Calculated properties

α-gallium oxide in R-3c, P-for-O substitution (PO), +5 charge state, P relaxes to an interstitial-like position next to the vacated site
functional: DFT (r2SCAN)
on-site force constant of P (softest direction): 6.0 eV/Å²
on-site force constant of P (intermediate direction): 36.3 eV/Å²
on-site force constant of P (stiffest direction): 50.5 eV/Å²